- Os4SmB4 (space group P42/n, #86), (100) facet, outermost layer half a plane of Sm, subsurface Os: DFT-r2SCAN surface energy 2.48 J/m2
- RbNaTiO3 (space group C2/c), (010) surface, ending in Rb over O: DFT-r2SCAN surface energy 0.62 J/m2
- BaWS4 (space group P21/c), (011) surface, ending in S over S, Ba, W and S: r²SCAN+rVV10 surface energy 0.26 J/m2
- Mg2Ba3Sb4 (space group C2/m, #12), (11-2) facet, outermost layer Mg, subsurface Sb: r²SCAN+rVV10 surface energy 0.61 J/m2
- primitive tetragonal Rh4YB4, (001) facet, outermost layer half a plane of Y, subsurface Rh2B2: DFT-r2SCAN surface energy 1.78 J/m2
- thallic fluoride (space group Pnma, #62), (010) facet, outermost layer F, subsurface TlF: DFT-r2SCAN surface energy 0.30 J/m2
- Nb2O2F3 (space group C2/c), (110) surface, ending in F over F, Nb and O: DFT-r2SCAN surface energy 1.16 J/m2
- Sr2La2MgRuO8 (space group P-1), (010) surface, ending in half a plane of O over SrLa, O, O, MgRuO2, O, O, SrLa, 2 O, SrLa, O, O, MgRuO2, O, O, SrLa, 2 O and SrLa: DFT-r2SCAN surface energy 1.21 J/m2
- AlYSr2S5 (space group Cmc21, #36), (100) facet, outermost layer AlYSr2S5, subsurface AlYSr2S5: DFT-r2SCAN surface energy 1.01 J/m2
- Al2Ta3C (space group P4132, #213), (110) facet, outermost layer 2 Ta, subsurface 2 Al: DFT-r2SCAN surface energy 2.51 J/m2
- ZnB2O4 (space group C2/c), (010) surface, ending in 2 O over Zn and 2 B: DFT-r2SCAN surface energy 0.96 J/m2
- Bi3SbTe6 (space group P21/m), (10-2) surface, ending in Te over Te and SbTe2: r²SCAN+rVV10 surface energy 0.21 J/m2
- NbCa6O8 (space group Fm-3m, #225), (110) facet, outermost layer half a plane of Ca, subsurface 2 O: DFT-r2SCAN surface energy 1.05 J/m2
- Ba3Sb2O6 (space group P-1), (011) surface, ending in Sb over Ba: DFT-r2SCAN surface energy 0.31 J/m2
- ScCu2O4 (space group C2/c, #15), (110) facet, outermost layer half a plane of Cu, subsurface ScO: DFT-r2SCAN surface energy 1.84 J/m2
- indium sesquitelluride (space group Imm2, #44), (110) facet, outermost layer Te, subsurface In: r²SCAN+rVV10 surface energy 0.41 J/m2
- LaFe2Si2 (space group I4/mmm), (101) surface, ending in half a plane of La over Fe: DFT-r2SCAN surface energy 1.69 J/m2
- Al3Tm2Si2 (space group C2/m, #12), (001) facet, outermost layer half a plane of Al, subsurface Al and Tm: DFT-r2SCAN surface energy 1.22 J/m2
- Co2Y3 (space group Pnnm, #58), (110) facet, outermost layer Y, subsurface Y: DFT-r2SCAN surface energy 0.88 J/m2
- LaIrSi-type PtBaAs, (210) facet, outermost layer Pt, subsurface Pt and BaAs: r²SCAN+rVV10 surface energy 0.81 J/m2
- CaPtGe2 (space group Cmcm), (100) surface, ending in CaPtGe2 over CaPtGe2: DFT-r2SCAN surface energy 1.03 J/m2
- CaCu3O4 (space group Pm-3n), (100) surface, ending in half a plane of CaCu2 over CuO4: DFT-r2SCAN surface energy 1.41 J/m2
- NiYGe2 (space group Cmcm, #63), (001) facet, outermost layer NiYGe2, subsurface NiYGe2: DFT-r2SCAN surface energy 1.06 J/m2
- Hg2MgTe3 (space group Cmc21, #36), (110) facet, outermost layer MgHgTe2, subsurface Hg2Te2: r²SCAN+rVV10 surface energy 0.32 J/m2
- Cu2SiSe3 (space group Cmc21, #36), (100) facet, outermost layer CuSe, subsurface SiSe: DFT-r2SCAN surface energy 0.22 J/m2
- magnesium difluoride (space group Pbcn, #60), (010) facet, outermost layer 2 F, subsurface Mg: DFT-r2SCAN surface energy 0.89 J/m2
- SrRh2B2 (space group Fddd), (111) surface, ending in Sr over B: DFT-r2SCAN surface energy 1.22 J/m2
- TbCuS2 (space group P21/c), (001) surface, ending in half a plane of S over Cu: DFT-r2SCAN surface energy 0.74 J/m2
- NiBa2TeO6 (space group R-3m, #166), (10-14) facet, outermost layer half a plane of Ba, subsurface O: r²SCAN+U surface energy 1.11 J/m2
- SrGaH5 (space group Pnma), (001) surface, ending in H (out of GaH3) over GaH2 (out of GaH3) and 2 H: DFT-r2SCAN surface energy 0.44 J/m2
- Tl6SCl4 (space group P4/mnc, #128), (001) facet, outermost layer half a plane of Cl, subsurface Tl: r²SCAN+rVV10 surface energy 0.41 J/m2
- MgBaSi (space group P4/nmm, #129), (101) facet, outermost layer Ba, subsurface Mg: DFT-r2SCAN surface energy 0.78 J/m2